First-principles data

## PtGe3O8 in P2
r2SCAN results
bulk modulus B0: 256 GPa

## lithium metaplumbate in C2/c
r2SCAN results
remark: no self-trapped carrier was found
self-trapping energy of the electron polaron: 0.00 eV

## MoTeSe in P-6m2
r2SCAN+rVV10 results
formation energy: -0.50 eV per atom

## MgFeO2 in Pmma
r2SCAN+U results
G-modulus: 92 GPa
Young modulus: 234 GPa